Calculated properties

ordered Sn0.5Ge0.5Te in #12, R-3m-ordered; DFT (LDA) (remark: doubtful: it includes the strain energy of another functional's geometry); ΔE vs. C2/m order: -15.40 meV per atom